Calculated properties

HISS predicts that the FeCo3Ga2 (101) surface (#123) (8.1 Å film) has a total magnetic moment per atom of 1.41 Bohr magnetons per atom.
HSE06 gives CsRbK2Na4Se4 (#107) a direction-averaged hole mass mh (harmonic mean) of 1.226 m_e and a ΔH_mix relative to RbKNa2Se2 (P4mm) and CsKNa2Se2 (P4mm) of 1.026 meV atom⁻¹.
r2SCAN+rVV10 predicts that a neutral Co antisite on the Cu site (CoCu) in Co7Cu (#225) (32-atom cell, Cu-rich) has a formation energy of -0.73 eV.
PBEsol gives the TbSeO3Cl (010) surface (#62) (7.0 Å film) an EA of 4.99 eV.
r2SCAN+SOC predicts that a neutral Zn vacancy (Vac(Zn)) in VPd9Zn2 (#123) (48-atom cell) has a density of electronic states g(E) within roughly 0.4 eV on either side of the Fermi level of 0.880 states/eV per atom.
r2SCAN+D3(BJ) predicts that CaS2C2O6F6 (#148) has a V/N of 15.1 Å^3/atom.
rVV10 gives an In atom occupying a Ta lattice site (InTa) (site 1 of 2) in 6R-TaS2 (1 in 8) a density of electronic states g(E) within roughly 0.4 eV on either side of the Fermi level of 0.473 states/eV per atom.
SevenNet-l3i5 (machine-learned potential) predicts that Pd8Sn (I4/mmm) has a V/N of 16.0 Å^3/atom.